{"compound": "orthorhombic Bi2 Ge1 O5", "space_group": "Cmc21", "method": "the Bethe-Salpeter equation for an X-ray absorption spectrum (on r²SCAN's bands)", "remark": "at one of O's 3 sites", "BSE absorption cross-section at the first O K-edge peak [Mb]": 2.13}